Relaxed structures from a DFT study of In on Hf's site near the interface of amorphous HfO2 on amorphous InGa3Zn2O8

They can include metastable forms and reference structures, such as a clean host or a free molecule. Learned potentials proposed many of the starting structures, and made any amorphous part.

A periodic cell (Ga30Hf39In11O160Zn20, net moment 1 μB), relaxed in HSE06:
260
Lattice="11 0 0 0 11 0 0 0 25.96" pbc="T T T"
O 6.235 8.431 0.065
Ga 0.866 4.881 0.168
O 0.651 1.371 0.416
Ga 1.789 9.369 0.623
O 4.368 10.986 0.648
O 4.511 5.751 0.737
O 10.315 5.923 0.918
O 0.284 8.291 0.917
O 3.415 8.456 0.899
Zn 4.812 1.907 0.969
In 9.755 2.426 1.098
O 7.817 9.898 1.331
O 1.816 5.571 1.65
Zn 7.343 0.815 1.739
O 7.19 5.832 1.699
Zn 7.078 7.924 1.801
In 9.838 9.77 1.904
O 1.115 10.429 2.003
Zn 5.691 4.582 2.079
Ga 4.537 9.77 2.08
Ga 1.435 1.328 2.154
O 3.191 2.04 2.18
O 6.213 2.64 2.17
Ga 0.477 6.812 2.26
O 0.628 3.052 2.413
In 3.461 6.771 2.441
O 8.992 7.724 2.43
O 9.382 0.853 2.49
O 8.935 3.743 2.544
Ga 8.889 5.636 2.572
Zn 2.623 3.86 2.7
O 5.219 8.07 2.86
O 5.842 0.039 2.962
O 1.722 7.899 3.083
O 4.221 4.927 3.374
O 10.607 5.801 3.55
O 3.415 10.176 3.492
Zn 7.56 2.918 3.603
Zn 4.101 1.036 3.69
Ga 1.583 9.691 3.753
Ga 0.168 4.081 3.901
O 10.274 9.637 4.02
O 1.196 0.762 4.118
O 8.202 6.019 4.348
In 10.103 0.791 4.527
In 9.023 7.95 4.546
Ga 6.761 10.634 4.483
O 1.901 4.287 4.578
Ga 5.415 7.867 4.719
O 7.069 8.865 4.715
O 3.458 6.913 4.875
O 8.041 0.933 4.964
O 10.255 2.966 5.042
O 6.629 3.549 5.114
Ga 3.465 5.065 5.165
O 3.71 1.971 5.27
Ga 7.208 5.182 5.589
O 1.617 9.287 5.587
O 5.876 6.421 5.719
O 5.862 0.233 5.97
In 1.931 1.287 6.031
Ga 2.759 8.017 6.147
Zn 5.078 2.909 6.179
O 4.566 8.684 6.352
O 9.732 7.902 6.482
O 10.814 0.333 6.583
Zn 0.015 9.331 6.686
Ga 7.441 1.096 6.766
Ga 10.445 3.401 6.811
O 4.076 4.532 6.838
Ga 4.738 10.375 7.111
O 1.061 2.663 7.322
O 10.532 5.145 7.3
O 7.934 5.189 7.306
O 3.028 0.011 7.385
Zn 5.66 7.229 7.42
O 6.322 2.314 7.583
O 9.091 2.331 7.585
Ga 9.122 6.609 7.639
O 2.046 7.412 7.718
O 8.3 10.762 7.794
Ga 9.903 0.648 8.205
O 7.402 7.648 8.228
Zn 0.924 5.884 8.287
O 5.776 10.393 8.607
In 7.688 3.598 8.695
O 0.416 9.792 8.668
Ga 4.21 4.665 8.776
O 4.546 6.654 8.894
Ga 7.445 9.412 8.854
Ga 2.2 10.339 8.897
Zn 1.778 2.655 9.032
Zn 5.47 1.536 9.192
O 3.772 2.873 9.157
O 10.201 6.887 9.227
Ga 2.853 7.386 9.454
O 6.009 4.631 9.57
O 2.374 5.457 9.602
O 3.457 9.175 9.574
O 1.95 0.775 9.971
O 9.903 0.987 10.036
Ga 10.726 8.682 10.016
O 7.176 2.052 10.106
O 8.948 9.314 10.121
In 6.319 6.635 10.196
O 8.867 4.152 10.457
O 6.425 8.828 10.478
O 1.345 7.824 10.606
Ga 9.555 5.859 10.691
Ga 4.864 9.882 10.668
O 4.824 0.7 10.777
O 1.126 3.144 10.768
Ga 8.311 0.936 11.021
Zn 0.483 0.432 11.133
In 3.31 1.99 11.212
O 8.143 6.851 11.167
Ga 1.847 4.803 11.406
Zn 7.253 3.474 11.582
O 3.531 4.008 11.707
O 10.978 5.317 11.696
Ga 7.954 8.806 11.672
O 5.087 6.659 11.871
O 0.085 9.59 11.852
In 10.291 3.139 12.044
O 7.703 10.681 12.21
O 4.523 9.363 12.378
O 8.371 2.096 12.511
Ga 4.728 5.046 12.536
Ga 1.136 8.027 12.492
O 10.99 1.278 12.815
O 2.109 6.306 12.82
O 2.812 0.937 12.923
O 6.228 4.111 12.989
Zn 5.698 8.052 13.18
O 1.267 3.7 13.352
O 10.597 7.396 13.405
O 7.603 8.239 13.357
Zn 10.384 10.41 13.471
Zn 3.452 10.208 13.619
O 9.703 4.198 13.811
Hf 0.257 5.51 13.873
O 2.11 8.608 14.045
Hf 7.424 0.795 14.096
Hf 1.559 1.917 14.109
O 4.299 5.233 14.379
Zn 8.93 7.463 14.518
O 5.738 2.019 14.72
Hf 3.183 6.921 14.703
O 8.93 10.676 14.74
O 4.928 7.927 14.957
Hf 5.736 4.009 15.056
O 0.533 10.785 15.062
O 8.479 2.123 15.348
O 6.126 10.606 15.262
O 1.664 5.68 15.366
O 3.032 2.428 15.491
O 3.297 10.567 15.519
O 7.327 5.045 15.607
O 10.081 5.937 15.614
O 0.403 2.176 15.768
Hf 9.136 4.078 15.809
Hf 9.943 0.836 16.13
Hf 4.595 0.972 16.105
O 7.976 7.901 16.14
Hf 1.576 9.451 16.157
Hf 6.176 8.843 16.412
O 2.725 7.683 16.588
O -0.001 8.099 16.715
O 5.41 3.943 17.046
Hf 1.826 2.976 17.144
O 10.952 4.104 17.058
Hf 0.669 6.188 17.076
O 5.503 7.156 17.537
O 10.098 10.368 17.518
O 5.923 1.182 17.608
O 8.446 4.251 17.721
Hf 9.131 8.486 17.742
Hf 6.855 5.584 17.818
O 9.523 1.804 17.906
O 3.486 1.865 17.875
O 4.936 9.675 17.903
O 7.475 9.671 17.893
O 2.122 10.112 17.89
O 2.175 4.815 17.999
Hf 3.713 8.042 18.416
O 1.053 1.783 18.561
O 8.248 6.833 18.67
Hf 5.256 2.812 18.803
Hf 10.061 3.625 18.91
O 10.757 5.757 18.911
O 1.675 7.482 18.953
Hf 6.368 10.904 19.203
Hf 10.034 0.375 19.291
Hf 2.633 0.512 19.316
O 6.109 4.713 19.45
O 10.139 8.448 19.567
O 3.856 6.428 19.655
O 6.888 2.07 19.787
Hf 1.774 5.586 19.903
O 4.588 0.928 19.981
O 3.231 9.382 20.066
O 8.298 10.785 20.099
O 0.758 10.748 20.193
O 0.717 3.889 20.326
O 8.868 4.525 20.27
O 9.87 2.057 20.449
O 4.168 3.442 20.426
Hf 9.452 6.521 20.444
Hf 1.02 8.731 20.448
O 6.065 9.718 20.893
O 2.324 1.601 21.144
Hf 7.557 3.29 21.237
Hf 4.732 5.321 21.181
O 0.42 6.803 21.25
O 7.999 7.692 21.293
Hf 0.525 2.289 21.565
O 2.667 5.575 21.711
Hf 8.05 9.646 21.823
Hf 4.342 9.039 21.853
Hf 4.179 2.017 21.994
O 6.626 4.932 21.987
O 5.265 7.184 22.036
O 10.035 9.601 22.048
O 2.263 8.432 22.13
O 6.181 2.211 22.48
O 9.141 5.765 22.462
O 4.205 10.964 22.525
O 8.712 2.85 22.851
O 4.212 3.976 22.895
Hf 7.241 6.684 22.936
O 0.485 3.521 23.13
Hf 1.655 6.72 23.064
O 0.374 1.03 23.286
O 7.925 0.182 23.435
O 7.254 8.701 23.527
Hf 9.662 4.394 23.839
In 0.055 10.097 23.774
O 3.15 1.715 24.029
O 4.269 8.925 24.013
O 0.534 8.134 24.068
Hf 7.186 2.132 24.312
O 3.125 6.339 24.392
O 0.293 5.783 24.482
O 5.808 5.968 24.487
Hf 3.917 10.863 24.551
O 6.051 0.29 24.693
Hf 1.261 2.222 24.691
O 8.483 6.561 24.732
Hf 4.174 4.454 24.782
O 8.043 3.894 24.989
O 1.967 10.313 25.032
O 9.528 9.427 25.228
Hf 7.51 9.9 25.197
Hf 4.62 7.443 25.345
Hf 10.184 7.387 25.337
O 5.444 2.976 25.371
O 10.661 3.526 25.542
O 2.339 3.855 25.481
Zn 7.236 5.424 25.798
O 8.19 1.296 25.946

A periodic cell (Ga30Hf39In11O160Zn20, charge -1), relaxed in HSE06:
260
Lattice="11 0 0 0 11 0 0 0 25.96" pbc="T T T"
O 6.235 8.438 0.035
Ga 0.859 4.862 0.174
O 0.66 1.357 0.404
Ga 1.807 9.361 0.6
O 4.505 5.74 0.737
O 4.197 10.968 0.722
Zn 4.792 1.872 0.941
O 10.297 5.885 0.939
O 0.354 8.214 0.912
O 3.413 8.419 0.911
In 9.755 2.402 1.088
O 7.765 9.916 1.335
Zn 7.311 0.816 1.724
O 1.811 5.537 1.665
O 7.184 5.798 1.655
Zn 7.068 7.921 1.747
In 9.815 9.768 1.826
Zn 5.678 4.55 2.043
O 1.106 10.402 1.987
Ga 1.438 1.303 2.14
Ga 4.494 9.749 2.108
O 3.18 2.038 2.199
O 6.209 2.599 2.171
Ga 0.49 6.792 2.268
O 0.616 3.028 2.409
In 3.463 6.749 2.434
O 8.977 7.723 2.375
O 9.386 0.836 2.484
O 8.938 3.727 2.538
Ga 8.888 5.623 2.518
Zn 2.612 3.846 2.701
O 5.214 8.05 2.863
O 5.802 0.021 2.975
O 1.727 7.859 3.126
O 4.222 4.905 3.376
O 3.389 10.142 3.54
Zn 7.553 2.913 3.586
O 10.591 5.796 3.554
Zn 4.084 1.015 3.686
Ga 1.547 9.658 3.747
Ga 0.148 4.067 3.884
O 10.289 9.608 3.976
O 1.185 0.744 4.112
O 8.177 6.018 4.3
In 10.097 0.767 4.502
In 9.026 7.935 4.498
Ga 6.752 10.616 4.471
O 1.884 4.273 4.581
Ga 5.42 7.848 4.713
O 7.072 8.851 4.718
O 3.466 6.891 4.891
O 8.042 0.904 4.962
O 10.247 2.951 5.036
O 6.641 3.533 5.116
Ga 3.453 5.045 5.159
O 3.706 1.952 5.276
Ga 7.216 5.176 5.564
O 1.601 9.275 5.597
O 5.887 6.412 5.726
O 5.864 0.217 5.971
In 1.923 1.259 6.018
Ga 2.754 8.009 6.139
Zn 5.08 2.898 6.166
O 4.564 8.671 6.355
O 9.717 7.886 6.456
O 10.797 0.312 6.573
Zn 10.997 9.312 6.682
Ga 7.439 1.08 6.756
Ga 10.449 3.387 6.799
O 4.073 4.516 6.836
Ga 4.735 10.363 7.105
O 1.054 2.632 7.319
O 10.537 5.129 7.301
O 7.942 5.179 7.286
Zn 5.658 7.224 7.418
O 3.026 10.998 7.386
O 6.322 2.302 7.577
O 9.091 2.322 7.58
Ga 9.122 6.6 7.624
O 2.047 7.406 7.719
O 8.292 10.755 7.803
Ga 9.9 0.642 8.197
O 7.399 7.637 8.236
Zn 0.926 5.878 8.283
O 5.766 10.38 8.61
In 7.69 3.592 8.679
O 0.413 9.784 8.666
Ga 4.213 4.659 8.768
O 4.545 6.646 8.896
Ga 7.441 9.404 8.858
Ga 2.198 10.329 8.895
Zn 1.781 2.647 9.024
Zn 5.472 1.525 9.185
O 3.773 2.87 9.161
O 10.198 6.885 9.215
Ga 2.85 7.378 9.453
O 6.015 4.627 9.56
O 2.372 5.452 9.603
O 3.451 9.167 9.585
O 1.955 0.769 9.967
O 9.901 0.979 10.029
Ga 10.726 8.678 10.017
O 7.177 2.048 10.098
O 8.95 9.305 10.128
In 6.322 6.631 10.194
O 8.866 4.151 10.445
O 6.426 8.826 10.483
O 1.339 7.818 10.607
Ga 9.555 5.858 10.681
Ga 4.864 9.879 10.67
O 4.825 0.698 10.775
O 1.124 3.14 10.759
Ga 8.312 0.935 11.019
Zn 0.484 0.44 11.127
In 3.312 1.991 11.21
O 8.144 6.845 11.169
Ga 1.843 4.796 11.409
Zn 7.246 3.474 11.567
O 3.532 4.011 11.705
O 10.978 5.32 11.689
Ga 7.955 8.802 11.678
O 5.091 6.666 11.872
O 0.096 9.598 11.853
In 10.287 3.146 12.043
O 7.7 10.682 12.208
O 4.528 9.37 12.385
O 8.368 2.1 12.502
Ga 4.72 5.056 12.539
Ga 1.139 8.031 12.496
O 10.99 1.287 12.806
O 2.113 6.315 12.825
O 2.812 0.943 12.923
O 6.22 4.11 12.974
Zn 5.698 8.056 13.194
O 1.27 3.71 13.336
O 10.595 7.403 13.4
O 7.606 8.233 13.362
Zn 10.399 10.42 13.471
Zn 3.461 10.218 13.629
O 9.705 4.208 13.806
Hf 0.257 5.521 13.872
Hf 7.418 0.795 14.098
Hf 1.558 1.926 14.11
O 2.109 8.617 14.054
O 4.306 5.248 14.383
Zn 8.922 7.454 14.538
O 5.731 2.024 14.719
Hf 3.18 6.932 14.721
O 8.942 10.689 14.729
O 4.92 7.945 14.969
Hf 5.749 4.018 15.051
O 0.56 10.828 15.056
O 8.466 2.134 15.335
O 6.134 10.615 15.271
O 1.661 5.683 15.367
O 3.018 2.43 15.497
O 3.313 10.572 15.524
O 7.337 5.056 15.583
O 10.078 5.952 15.607
O 0.378 2.231 15.743
Hf 9.146 4.083 15.813
Hf 9.947 0.863 16.114
Hf 4.602 0.987 16.121
O 7.961 7.913 16.155
Hf 1.575 9.47 16.165
Hf 6.163 8.858 16.448
O 2.7 7.688 16.605
O 10.995 8.121 16.704
O 5.413 3.947 17.031
Hf 1.824 3.005 17.148
O 10.958 4.135 17.061
Hf 0.674 6.215 17.082
O 5.484 7.176 17.543
O 10.115 10.393 17.496
O 5.929 1.189 17.619
O 8.443 4.282 17.706
Hf 6.847 5.617 17.814
Hf 9.129 8.508 17.751
O 9.524 1.845 17.874
O 3.494 1.893 17.884
O 4.942 9.694 17.935
O 7.483 9.699 17.911
O 2.168 10.115 17.886
O 2.172 4.85 18.006
O 1.055 1.778 18.524
Hf 3.67 8.093 18.456
O 8.228 6.859 18.673
Hf 5.266 2.829 18.805
Hf 10.061 3.667 18.91
O 10.747 5.791 18.903
O 1.653 7.545 19.008
Hf 6.4 10.931 19.25
Hf 10.06 0.424 19.259
Hf 2.655 0.518 19.327
O 6.098 4.742 19.431
O 10.126 8.454 19.552
O 3.84 6.463 19.668
O 6.907 2.09 19.781
Hf 1.763 5.642 19.919
O 4.606 0.947 19.989
O 3.251 9.437 20.099
O 8.352 10.818 20.119
O 8.851 4.552 20.247
O 0.768 10.786 20.167
O 0.721 3.915 20.308
O 9.893 2.094 20.417
O 4.196 3.454 20.435
Hf 9.434 6.547 20.453
Hf 0.932 8.781 20.556
O 6.124 9.773 20.957
O 2.332 1.634 21.134
Hf 7.559 3.32 21.239
Hf 4.722 5.342 21.194
O 0.399 6.795 21.271
O 8.035 7.737 21.324
Hf 0.527 2.32 21.566
O 2.66 5.585 21.722
Hf 4.364 9.071 21.872
Hf 8.143 9.735 21.895
Hf 4.185 2.031 22.009
O 6.617 4.948 21.978
O 5.281 7.207 22.034
O 10.196 9.519 21.976
O 2.271 8.431 22.152
O 9.129 5.75 22.443
O 6.201 2.188 22.469
O 4.21 10.986 22.539
O 8.754 2.855 22.795
O 4.221 3.98 22.895
Hf 7.257 6.707 22.932
O 0.497 3.541 23.131
Hf 1.646 6.729 23.087
O 0.388 1.035 23.266
O 8.161 0.126 23.446
O 7.318 8.7 23.554
Hf 9.646 4.398 23.844
In 0.006 10.118 23.811
O 3.157 1.727 24.04
O 4.293 8.942 24.02
O 0.463 8.124 24.051
Hf 7.26 1.988 24.244
O 3.116 6.354 24.4
O 0.294 5.779 24.509
O 5.805 5.965 24.48
Hf 3.946 10.881 24.582
Hf 1.264 2.22 24.682
O 8.504 6.468 24.728
O 5.981 0.339 24.831
Hf 4.179 4.443 24.796
O 8.036 3.802 24.949
O 1.952 10.29 25.003
Hf 7.497 9.977 25.163
Hf 4.63 7.444 25.342
O 5.428 3.009 25.419
Hf 10.17 7.37 25.366
O 9.557 9.427 25.36
O 10.655 3.51 25.537
O 2.333 3.851 25.485
Zn 7.213 5.322 25.761
O 8.225 1.253 25.95

A periodic cell (Ga30Hf39In11O160Zn20, charge +1), relaxed in HSE06:
260
Lattice="11 0 0 0 11 0 0 0 25.96" pbc="T T T"
O 8.178 1.699 0.103
Ga 0.869 4.896 0.134
O 6.075 8.44 0.218
O 0.69 1.399 0.413
O 4.498 0.014 0.54
Ga 1.777 9.368 0.632
O 4.474 5.747 0.737
O 10.27 5.904 0.847
O 0.353 8.203 0.836
O 3.396 8.488 0.915
Zn 4.824 1.931 0.992
In 9.817 2.515 1.171
O 7.824 9.892 1.264
O 1.797 5.574 1.628
Zn 7.375 0.797 1.654
O 7.179 5.869 1.728
Zn 7.062 7.938 1.917
In 9.843 9.797 1.867
Ga 4.583 9.777 2.011
O 1.043 10.416 1.971
Zn 5.672 4.612 2.082
Ga 1.433 1.321 2.161
O 3.18 2.041 2.154
O 6.149 2.693 2.207
Ga 0.455 6.806 2.224
O 0.616 3.06 2.414
O 9.018 7.75 2.429
O 9.386 0.86 2.476
In 3.429 6.789 2.497
O 8.927 3.776 2.61
Ga 8.866 5.654 2.615
Zn 2.623 3.864 2.695
O 5.866 0.043 2.905
O 5.196 8.077 2.89
O 1.683 7.908 3.074
O 4.197 4.946 3.376
O 3.387 10.216 3.362
O 10.601 5.809 3.526
Zn 7.523 2.902 3.604
Zn 4.095 1.039 3.673
Ga 1.563 9.7 3.737
Ga 0.156 4.092 3.91
O 10.294 9.656 4.006
O 1.2 0.763 4.092
O 8.198 6.067 4.372
Ga 6.764 10.656 4.448
In 10.098 0.799 4.518
O 1.893 4.283 4.566
In 9.056 7.983 4.553
Ga 5.432 7.889 4.736
O 7.086 8.884 4.666
O 8.033 0.959 4.944
O 3.424 6.911 4.88
O 10.27 2.96 5.049
O 6.618 3.571 5.121
Ga 3.448 5.067 5.176
O 3.707 1.963 5.257
Ga 7.204 5.198 5.597
O 1.639 9.316 5.575
O 5.862 6.43 5.723
O 5.861 0.231 5.942
In 1.925 1.288 6.028
Zn 5.071 2.913 6.173
Ga 2.753 8.026 6.151
O 4.565 8.695 6.338
O 9.749 7.916 6.491
O 10.82 0.341 6.571
Zn 0.036 9.342 6.691
Ga 7.435 1.096 6.754
Ga 10.45 3.403 6.818
O 4.062 4.527 6.84
Ga 4.739 10.388 7.1
O 1.065 2.664 7.327
O 7.936 5.196 7.309
O 10.537 5.154 7.285
O 3.03 0.021 7.387
Zn 5.652 7.232 7.428
O 6.316 2.309 7.576
O 9.092 2.335 7.584
Ga 9.127 6.614 7.636
O 2.038 7.425 7.72
O 8.304 10.764 7.774
Ga 9.902 0.654 8.198
O 7.401 7.654 8.219
Zn 0.924 5.885 8.286
O 5.781 10.4 8.591
In 7.684 3.598 8.69
O 0.417 9.8 8.668
Ga 4.206 4.662 8.778
Ga 7.444 9.418 8.843
O 4.54 6.651 8.895
Ga 2.205 10.344 8.899
Zn 1.777 2.651 9.04
Zn 5.468 1.534 9.19
O 3.77 2.87 9.163
O 10.2 6.884 9.229
Ga 2.848 7.387 9.456
O 6.008 4.63 9.569
O 2.369 5.457 9.605
O 3.458 9.175 9.569
O 1.948 0.77 9.985
O 9.902 0.988 10.032
Ga 10.72 8.68 10.008
O 7.172 2.055 10.107
O 8.943 9.319 10.111
In 6.322 6.634 10.19
O 8.863 4.151 10.457
O 6.418 8.829 10.473
O 1.339 7.824 10.608
Ga 9.552 5.856 10.694
Ga 4.857 9.877 10.671
O 4.827 0.694 10.778
O 1.123 3.142 10.777
Ga 8.31 0.937 11.014
Zn 0.473 0.419 11.135
In 3.313 1.981 11.217
O 8.143 6.856 11.169
Ga 1.847 4.801 11.405
Zn 7.256 3.475 11.579
O 3.532 3.998 11.712
O 10.966 5.304 11.711
Ga 7.95 8.811 11.663
O 5.083 6.641 11.864
O 0.066 9.576 11.859
In 10.291 3.131 12.047
O 7.707 10.684 12.207
O 4.499 9.348 12.374
O 8.375 2.093 12.512
Ga 4.74 5.027 12.534
Ga 1.124 8.017 12.492
O 10.993 1.265 12.825
O 2.102 6.294 12.818
O 2.82 0.934 12.937
O 6.25 4.114 13.004
Zn 5.691 8.042 13.149
O 1.273 3.692 13.364
O 10.594 7.376 13.424
O 7.591 8.251 13.354
Zn 10.373 10.402 13.477
Zn 3.428 10.192 13.617
O 9.713 4.165 13.846
Hf 0.257 5.49 13.885
O 2.102 8.592 14.043
Hf 7.43 0.798 14.087
Hf 1.559 1.912 14.109
O 4.305 5.21 14.38
Zn 8.934 7.47 14.488
O 5.74 2.016 14.723
Hf 3.188 6.901 14.68
O 8.915 10.662 14.749
O 4.944 7.895 14.936
Hf 5.748 4 15.063
O 0.504 10.736 15.087
O 6.113 10.593 15.23
O 8.485 2.105 15.37
O 1.677 5.67 15.369
O 3.034 2.406 15.501
O 3.267 10.553 15.528
O 10.104 5.893 15.646
O 7.349 5.017 15.651
O 0.408 2.136 15.784
Hf 9.155 4.047 15.839
Hf 9.937 0.803 16.148
Hf 4.593 0.943 16.086
O 8.008 7.859 16.129
Hf 1.577 9.419 16.162
Hf 6.202 8.822 16.345
O 2.77 7.678 16.564
O 0.009 8.06 16.737
O 5.422 3.964 17.067
O 10.959 4.054 17.102
Hf 0.679 6.141 17.079
Hf 1.828 2.92 17.158
O 5.547 7.153 17.536
O 10.091 10.336 17.542
O 5.947 1.2 17.57
Hf 9.145 8.456 17.732
O 8.464 4.234 17.785
Hf 6.876 5.56 17.826
O 7.481 9.641 17.835
O 4.931 9.681 17.813
O 3.499 1.815 17.869
O 9.542 1.772 17.939
O 2.063 10.039 17.944
O 2.196 4.758 17.988
Hf 3.771 7.995 18.371
O 1.08 1.718 18.598
O 8.288 6.818 18.697
Hf 5.272 2.798 18.795
O 10.771 5.73 18.939
O 1.717 7.397 18.881
Hf 10.063 3.598 18.951
Hf 6.35 10.874 19.105
Hf 10.023 0.323 19.322
Hf 2.662 0.476 19.311
O 6.151 4.686 19.477
O 3.88 6.369 19.618
O 10.165 8.473 19.61
O 6.903 2.077 19.785
Hf 1.802 5.523 19.881
O 4.622 0.905 19.953
O 3.267 9.334 20.027
O 8.24 10.756 20.051
O 0.763 3.826 20.309
Hf 1.138 8.69 20.325
O 0.745 10.708 20.279
O 4.179 3.406 20.425
O 8.957 4.532 20.426
O 9.88 2.017 20.471
Hf 9.484 6.543 20.461
O 5.969 9.642 20.73
O 2.397 1.517 21.147
Hf 7.55 3.264 21.25
Hf 4.746 5.286 21.157
O 0.451 6.811 21.22
O 7.988 7.673 21.287
Hf 0.592 2.197 21.522
O 2.68 5.565 21.696
Hf 7.859 9.604 21.737
Hf 4.357 9.004 21.854
Hf 4.232 1.99 22.004
O 6.648 4.933 22
O 5.238 7.136 22.001
O 2.292 8.43 22.073
O 9.665 9.86 22.326
O 6.219 2.214 22.523
O 4.33 10.937 22.552
O 9.142 5.928 22.714
O 8.727 2.795 22.881
O 4.233 3.962 22.893
Hf 1.664 6.736 23.021
Hf 7.16 6.692 22.955
O 0.579 3.489 23.056
O 0.44 1.033 23.278
O 6.891 8.745 23.348
Hf 9.781 4.317 23.729
O 7.53 0.181 23.81
In 0.023 10.143 23.806
O 0.474 8.157 23.941
O 3.196 1.689 24.02
O 4.181 8.883 24.023
Hf 7.223 2.331 24.419
O 0.309 5.79 24.448
O 3.097 6.316 24.383
O 5.8 6.018 24.503
Hf 3.883 10.816 24.548
O 6.342 0.173 24.688
Hf 1.306 2.219 24.687
O 8.059 4.208 24.831
Hf 4.171 4.467 24.773
O 8.226 7.287 24.957
O 1.969 10.317 25.033
Hf 7.58 9.448 25.182
Hf 10.21 7.396 25.298
O 5.467 3.005 25.373
Hf 4.533 7.43 25.387
O 9.641 9.512 25.357
O 10.676 3.523 25.482
O 2.353 3.857 25.466
Zn 7.294 5.647 25.814
